DFT results

crystal; system; theory; remark; valence-band-edge spin splitting ΔEv (minority − majority) [eV]; CBM spin splitting (minority − majority) [eV]
Ti-doped InGaZnO₄ (R3m, 11.1% of Zn sites substituted, 1.4×10²¹ cm⁻³); crystalline, Ga and Zn in distinct layers, ordered neutral dopants, lattice constants fixed at pristine r2SCAN values, SOC neglected; HSE06 on r2SCAN geometries; "not checked against measurements; unreliable, as the coarse k-mesh may polarize the carriers falsely"; 0.002; 0.008